We ran HSE06 on the point defect Ag_{i} in 4H-SiC (4H polytype, charge 0, spin 1/2, about Cs symmetry, nucleus: C with 4 Si at 1.79 to 1.91 Å, 1.79 Å from the atom with the most spin) (remark: this charge is never the stable one) and found that its smallest-magnitude principal value of the ¹³C hyperfine tensor is 29.8 MHz, its middle principal component of the carbon-13 HFC tensor (ordered by magnitude) is 30.0 MHz, its largest-magnitude principal value of the ¹³C hyperfine tensor is 40.8 MHz and its core contribution to A_iso(¹³C) is -2.42 MHz.
We ran HSE06 on Tc on C's site in C [Fd-3m] (charge 0, spin 1/2, about D2d symmetry, nucleus: C with 4 C at 1.54 to 1.56 Å, 2.96 Å from the atom with the most spin, mean of 8 alike) and found that its smallest-magnitude principal value of the ¹³C hyperfine tensor is 0.25 MHz, its middle principal component of the carbon-13 HFC tensor (ordered by magnitude) is -1.71 MHz, its largest-magnitude principal value of the ¹³C hyperfine tensor is -1.83 MHz and its core contribution to A_iso(¹³C) is 0.15 MHz.